Simulation summary

Compound	Symmetry	Functional	Result
ordered CdSe0.2Te0.8	I-4m2	Stillinger-Weber (force field)	polycrystalline shear modulus in the Voigt-Reuss-Hill approximation 21.51 GPa; isotropic Young's modulus in the Voigt–Reuss–Hill (VRH) scheme 55.60 GPa; elastic stiffness coefficient c11 75.19 GPa; elastic stiffness coefficient c12 25.02 GPa; elastic stiffness coefficient c13 33.39 GPa; elastic stiffness coefficient c33 67.29 GPa
RbK4F5	C2/m	DFT-PBEsol	polycrystalline shear modulus in the Voigt-Reuss-Hill approximation 17.13 GPa; isotropic Young's modulus in the Voigt–Reuss–Hill (VRH) scheme 43.59 GPa; ν (Hill average) 0.272; polycrystalline longitudinal sound velocity 4.351 km s⁻¹; transverse elastic wave velocity in the polycrystal 2.435 km s⁻¹
PtCo2Rh	I-4m2	SevenNet-0 (machine-learned potential)	polycrystalline shear modulus in the Voigt-Reuss-Hill approximation 55.95 GPa; isotropic Young's modulus in the Voigt–Reuss–Hill (VRH) scheme 155.4 GPa; elastic stiffness coefficient c11 269.1 GPa; elastic stiffness coefficient c12 233.4 GPa; elastic stiffness coefficient c13 202.8 GPa; elastic stiffness coefficient c33 275.9 GPa
AlGaNa2O4	I-4	DFT-PBEsol	polycrystalline shear modulus in the Voigt-Reuss-Hill approximation 34.76 GPa; isotropic Young's modulus in the Voigt–Reuss–Hill (VRH) scheme 90.47 GPa; elastic stiffness coefficient c11 155.4 GPa; elastic stiffness coefficient c12 46.38 GPa; elastic stiffness coefficient c13 67.07 GPa; elastic stiffness coefficient c33 69.60 GPa